Calculated properties

crystal, system, functional, remark, substitutional copper–ruthenium vacancy pair energy relative to the most stable copper state there [eV]
interfacial diffusion of Cu at the Ru(0001)/TiN(111) coincidence interface with N-terminated TiN, "16:13 lattice match, 13.9° rotation, strains of 0.3% and 0.3% in TiN", PBEsol, the same calculation in r2SCAN missed its lab check; an idealized interface; not relaxed in its magnetic state, 0.98